Computed values

CdHgSTe [P3m1]
functional: SevenNet-l3i5 (machine-learned potential)
B_0: 37 GPa

Zr4CoAu [#97]
functional: PBE
B_0: 125 GPa

CsRbNi2Cl6 [#187]
functional: MACE-MPA-0+D3(BJ) (machine-learned potential)
B_0: 22 GPa

cubic GaN
functional: r²SCAN+D4
B_0: 198 GPa
experimental value: GaN (P63mc): bulk modulus = 200 GPa (recommended rounded value)

Sn4SiGe5 [#160]
functional: rev-vdW-DF2
B_0: 45 GPa

Sr6SnPbO2 [#225]
functional: MACE-MPA-0 (machine-learned potential)
B_0: 46 GPa

Si7Ge [#215]
functional: PBE
B_0: 85 GPa

Ti2AlGaO6 [#146]
functional: MACE-MPA-0 (machine-learned potential)
B_0: 180 GPa

In2AlGaO6 [#146]
functional: MACE-MPA-0 (machine-learned potential)
B_0: 168 GPa

SnSi9Ge2 [#42]
functional: r2SCAN
B_0: 79 GPa

W3Ge2Si4 [C2/m]
functional: MACE-MPA-0 (machine-learned potential)
B_0: 261 GPa

fcc Sc
functional: r2SCAN
B_0: 52 GPa
experimental value: Sc (hcp, P63/mmc): bulk modulus = 58.4 GPa (298 K)

MnVO4 [Cmmm]
functional: PBEsol
B_0: 220 GPa

MgCdZn2SeTe3 [#6]
functional: PBE
B_0: 41 GPa

Fe [#225]
functional: PET-OMat-S (machine-learned potential)
B_0: 108 GPa
experimental value: Fe (α, Im-3m): bulk modulus = 172 GPa (293 K)

MgZnIn4S8 [#216]
functional: PBEsol+D3(BJ)
B_0: 77 GPa